r2SCAN run on intact O₂ molecule in the interstitial space of amorphous In–Ga–Zn oxide (In/Ga/Zn = 10/1/1), charge -1, as a superoxide ion, with O bonded to In at 2.30 Å, and O bonded to In at 2.30 Å (remark: a learned potential made the glass) finished: internuclear separation of the bonded O–O pair = 1.325 Å, ω_max of the defect (harmonic, host fixed) = 1177 1/cm, mean QTAIM charge of those O atoms = -0.40 e
r2SCAN ΔSCF on r2SCAN+rVV10 geometries run on amorphous InGaZnO₄ with 6.9 OH groups/nm², In atom (bonded to 2 O of the surface) of intact adsorbed InCp, 0.86 nm⁻² coverage (remark: its lab check passed, but had no case like this; one small patch, and a learned potential made the glass; the surface is metastable, as it has a lower form; partly dissociated, with a bond stretched by over 18%; its calibration, in a metal, may not carry over) finished: In 3d5/2 binding energy (referenced to the vacuum level of the adsorbate-free surface, calibrated to one measured line) = 449.54 eV